{"formula": "fluorinated monoclinic HfO2(-111) surface (18.3 F/nm²)", "case": "surface F atom (bonded to 2 Hf; 0.3 Å below the adsorbate-free surface's top heavy atom; one of 2 alike) beside intact adsorbed Hf(NEtMe)4, coverage = 0.76/nm2", "xc": "r2SCAN+rVV10", "remark": "the surface is metastable, as it has a lower form; a bond of the surface opens", "smallest bond length d(F–Hf) [angstrom]": 2.14, "max. F-Hf bond distance [angstrom]": 2.16}
{"formula": "H_i near the interfaces of the HfO2/SiO2/Si(110) stack", "case": "1.8 Å into the amorphous SiO2 from interface 1, the upper (110) face of Si against SiO2, bonded to 1 O at charge +1, bonded to 1 Hf + 1 Si at charge -1, Fermi level at the VBM of Si, against H2 molecules", "xc": "HISS", "remark": "one site in one model; not checked against measurements", "formation energy, charge state +1 [eV]": 0.00}
{"formula": "Si–Si scission by aqueous HF/H3O⁺ in SiH2F-SiH3 (Si cluster model)", "case": "with 3 extra water molecules treated explicitly, 1 mol L⁻¹ preassembled etchant, via an associative pathway", "xc": "r2SCAN-D4/SMD//B3LYP-D4", "remark": "this method missed its lab check; the change with temperature is unreliable", "log10 of the Eyring rate constant per bond (s⁻¹) at 80 °C and 1 M preassociated etchant": -5.6}
{"formula": "amorphous indium gallium zinc oxide with an atomic ratio of In:Ga:Zn = 2:1:3", "case": "O atom (bonded to 2 In and 1 Zn; 3.36 Å from the defect) at an O vacancy (charge +2; the missing O was bonded to 2 In and 1 Zn; nearest metals Zn at 2.3 Å, In at 2.3 Å, In at 2.8 Å, In at 3.1 Å and In at 3.2 Å)", "xc": "LAK on r2SCAN geometries", "remark": "such values missed their lab check; a learned potential made the glass", "nuclear quadrupole coupling constant C_Q of ¹⁷O [MHz]": 5.37}
{"formula": "near-interfacial O_i defect in an a-HfO2/a-In3GaZn2O8 stack", "case": "4.3 Å deep in a-In3GaZn2O8 from interface 2, coordination 2 In + 2 Zn (q = +2), 3 In + 1 Zn (q = -2)", "xc": "DFT-r2SCAN", "remark": "one site in one model; includes a wider rearrangement of the stack; not converged with the cell's size; the same calculation in HSE06 missed its lab check", "effective correlation energy U for defect charge q = -1 [eV]": -0.33}
{"formula": "amorphous indium gallium zinc oxide with an atomic ratio of In:Ga:Zn = 5:1:6", "case": "In atom (bonded to 5 O at 2.08 to 2.15 Å), quenched structure 5, no defects", "xc": "r2SCAN with semicore states", "remark": "such values missed their lab check, which had only other elements; a learned potential made the glass", "C_Q(¹¹⁵In) [MHz]": 277}
{"formula": "Si(100)-(2×1):NH2,H (1 NH2 + 1 H per dimer, all NH2 on one side of the row)", "case": "reaction N-H* + SiH3(NiPr2) → N-SiH3* + HNiPr2 (first ligand exchange), cell area 1.18 nm²", "xc": "r2SCAN+rVV10", "remark": "not checked against measurements", "E(pre-reaction complex) − E(surface) − E(gas-phase reactant) [eV]": -0.44, "energy of the separated products relative to the separated reactants [eV]": -0.29, "energy of the separated products relative to the separated reactants for the best site identified [eV]": -0.37, "reaction energy from isolated reactants to adsorbed products (before desorption) [eV]": -0.86, "energy change on desorption of the product molecule (adsorbed → gas) [eV]": 0.57}
{"formula": "AlMo3", "sg": "Pm-3n", "case": "vacancy-mediated niobium diffusion, substituting for Mo, as a complex with a vacant Mo site", "xc": "optB86b-vdW on r2SCAN geometries", "remark": "not checked against measurements; an upper bound; activation energies built on it missed their lab check", "activation energy for migration in three dimensions [eV]": 3.46, "highest transition-state energy among the impurity hops, referenced to the ground-state impurity–vacancy complex [eV]": 3.34}
{"formula": "amorphous indium gallium zinc oxide with an atomic ratio of In:Ga:Zn = 3:1:2", "case": "In atom (bonded to 6 O; 3.69 Å from the defect) at an O vacancy holding one H (charge -1; as H on metal; the missing O was bonded to 1 In and 2 Zn; nearest metals Zn at 1.8 Å, In at 1.9 Å, Zn at 1.9 Å, In at 3.1 Å and Ga at 3.5 Å)", "xc": "HSE06 on r2SCAN geometries", "remark": "such values missed their lab check, which had only other elements; a learned potential made the glass; it may ionize in a larger cell; metals trap two of the electrons, and in HSE06 such forms are almost never as stable as charge +1", "C_Q(¹¹⁵In) [MHz]": -268}
{"formula": "wurtzite ZnO with Al on 12.5% of the cation sites and compensating vacancies on 6.25% of the cation sites", "case": "stress-free, one quasi-random Zn39Al6O48 cell, uniform polarization reversal through the layered hexagonal structure", "xc": "DFT (LDA)", "P_s = ΔP/2 along the c axis [μC/cm2]": 85.8}
{"formula": "NiCp(NO) adsorbed on Ni-terminated δ-Ni2Si(100) (axes b < a < c) precovered with 22.9 Ni per nm²", "case": "supercell area of 1.05 nm²", "xc": "rev-vdW-DF2", "shortest Ni(adsorbate)–Ni(surface) bond length [angstrom]": 2.40, "closest C(ads)–Ni(surf) contact [angstrom]": 2.01, "closest N(ads)–Ni(surf) contact [angstrom]": 1.82, "maximum C–C bond distance in the adsorbate [angstrom]": 1.47, "r_max(Ni–C), adsorbate-internal bonds [angstrom]": 2.06, "d_Ni–N of the adsorbed species [angstrom]": 1.86}
{"formula": "the reaction Si2H6* → 2 SiH3* on Ni/Si-terminated NiSi(111) precovered with 1.3 iPr-amd per nm²", "case": "1.54 nm² cell, iPr-amd: N,N'-diisopropylacetamidinate", "xc": "optB88-vdW//rev-vdW-DF2", "remark": "the same calculation in rev-vdW-DF2 missed its lab check on clean surfaces' barriers; any barrier to entering the layer is left out", "E_TS relative to the gas-phase reactant [eV]": 0.28}
{"formula": "bare Mo(110)", "case": "band of the antisymmetric Mo-O stretch of O bonded to three Mo (the higher in wavenumber of 2 such; one mode per cell) at the reacting site after the step OH* → O* + H* (earlier: OH is adsorbed alone), 1.1 nm² cell", "xc": "rev-vdW-DF2", "remark": "such values missed their lab check in r2SCAN+rVV10; the product may have lower forms", "harmonic normal-mode frequency [cm-1]": 399}
{"formula": "wurtzite GaN", "sg": "P63mc", "case": "Sn on Ga's site next to interstitial H, net spin 0 μB at charge +2 and 1 μB at charge +1, in a metastable form at charge +2", "xc": "DFT-r2SCAN", "remark": "one charge is never the lowest (negative U); the pair isn't bound at some charges; one vibration describes it poorly; such barriers missed their lab check, and real ones can be far lower", "hole capture barrier E_b (classical, CCD, initial charge state q = +1) [eV]": 0.14}
{"formula": "monoclinic ZrO2(-111) surface, hydroxylated to 2.3 terminal OH nm⁻² and 2.3 bridging OH nm⁻², with 2.3 H2O nm⁻²", "case": "reaction O-H* + ZrCp(NMe2)3 → O-Zr(C5H5)(NMe2)2* + HNMe2 (first ligand exchange), 1.33 nm² supercell", "xc": "r2SCAN+rVV10", "bond distance of the new Zr-O bond in the product state [angstrom]": 2.30}
{"formula": "scandium trialuminide (Al3Sc)", "sg": "Pm-3m", "case": "complex of a missing aluminum atom and oxygen at an interstitial site, in a hole beside the vacant site", "xc": "LAK + defect scattering theory", "remark": "not checked against measurements", "dρ_0/dc (c → 0) [μΩ cm per at.%]": 19.8}
{"formula": "amorphous indium gallium zinc oxide with an atomic ratio of In:Ga:Zn = 2:3:1", "case": "Ga atom (bonded to 4 O; 2.32 Å from the defect) at interstitial H (charge -1; as a hydroxyl; nearest metals Ga at 2.3 Å, Zn at 2.5 Å, Zn at 2.8 Å, Ga at 2.9 Å and In at 2.9 Å)", "xc": "DFT-r2SCAN", "remark": "such values missed their lab check; a learned potential made the glass; it may ionize in a larger cell; metals trap two of the electrons, and in HSE06 such forms are almost never as stable as charge +1", "⁷¹Ga NMR quadrupolar coupling parameter C_Q [MHz]": 11.9, "asymmetry η_Q of the quadrupole coupling tensor": 0.50}
{"formula": "the reaction 1/2 [Cu(Me-amd)]2(g) + 1/8 O2(g) → Cu(s) + 3/4 HMe-amd(g) + 1/4 CH3NC(CH3)NCO(g)", "case": "HMe-amd: N,N'-dimethylacetamidine, Me-amd: N,N'-dimethylacetamidinate", "xc": "RPBE//rev-vdW-DF2", "remark": "this method missed its lab check, putting depositions too far uphill", "reaction energy from total electronic energies [eV]": -0.81, "reaction free energy at 200 °C with each gas at 1 bar [eV]": -1.20, "reaction free energy at 300 °C with each gas at 1 bar [eV]": -1.28, "reaction free energy at 400 °C with each gas at 1 bar [eV]": -1.36}
{"formula": "H-terminated Ge(111) (one H per surface Ge atom)", "case": "etch step (*Ge)Ge(OH)3 + H2O(g) + NH3(g) → *GeH + Ge(OH)4(g) + NH3(g) (H2O breaking the last Ge-Ge back bond, with NH3 as the proton's relay; once the site has reacted with 2 H2O), cell area 1.25 nm²", "xc": "RPBE//r2SCAN+rVV10", "remark": "r2SCAN+rVV10 missed its lab check on barriers; may include the relief of strain in an etched pit", "E_a,rev (from adsorbed products) [eV]": 0.89}
{"formula": "copper substituting for scandium at the coincidence interface of Al3Sc(111) with Si-terminated zinc-blende (3C) SiC(111)", "case": "one solute atom per 1.16 nm², with SiC strained 4.1% and 4.1% to fit a 4:13 surface-cell match at 13.9° rotation", "xc": "DFT-r2SCAN", "remark": "not checked against measurements; an idealized interface, with no sites tried inside the SiC", "E_seg at the most stable segregation site, relative to a substitutional site in bulk Al3Sc (negative if bound) [eV]": -1.53}
{"formula": "c-boron nitride", "case": "complex of sulfur on the nitrogen site and carbon on the nitrogen site, charge +1, spin 1/2, about Cs symmetry, nucleus: N with 4 B at 1.55 to 1.58 Å, 2.56 Å from the atom with the most spin", "xc": "PBEsol on HSE06 geometries", "isotropic part of the nitrogen-14 hyperfine tensor [MHz]": 4.71, "¹⁴N anisotropic hyperfine constant b (A∥ = a + 2b) [MHz]": 3.55, "¹⁴N NQCC [MHz]": 0.42, "spin density integrated over the atom's Voronoi cell [electrons]": 0.056}
{"formula": "a W vacancy near the interface of amorphous Al2O3 on monolayer WSe2", "case": "3.2 Å into the monolayer WSe2 from interface 2, at a site bonded to 6 Se, Fermi level at the VBM of monolayer WSe2, against bcc W", "xc": "r2SCAN+rVV10", "remark": "one site in one model; not checked against measurements", "formation energy, charge state +1 [eV]": 5.70, "formation energy, charge state 0 [eV]": 5.42}
{"formula": "amorphous InGaZnO4 generated with a cooling rate of 3 K/ps", "case": "O atom (neighbours Ga at 1.81 Å (which has 4 O), In at 2.13 Å (6 O), In at 2.20 Å (5 O), In at 2.63 Å (5 O); 2.5 Å from the defect) at an O vacancy (charge 0; the missing O was bonded to 2 In and 1 Ga; nearest metals Ga at 1.5 Å, In at 1.8 Å, In at 2.4 Å, Zn at 3.2 Å and Zn at 3.2 Å), broadening of 1 eV, energy axis shifted so the ZnO peak matches experiment", "xc": "LAK with a full core hole on r2SCAN geometries", "remark": "not checked against measurements; a learned potential made the glass", "cross section at the 1st of 3 maxima in the O K-edge NEXAFS spectrum [Mb]": 0.88, "cross section at the 2nd of 3 maxima in the O K-edge NEXAFS [Mb]": 0.61, "O K-edge absorption cross section at the 3rd of 3 peaks [Mb]": 0.39}
{"formula": "indium phosphide (InP)", "case": "complex of hydrogen at an interstitial site and a phosphorus-on-indium antisite defect, q = +1, C3v", "xc": "PBEsol at r2SCAN's lattice", "remark": "further local modes may be missing", "H–P bond length at the defect (64-site supercell, single k-point) [angstrom]": 1.451, "mean P–P distance (defect P to 3 neighbours, 64-site cell, 1 k-point) [angstrom]": 2.283}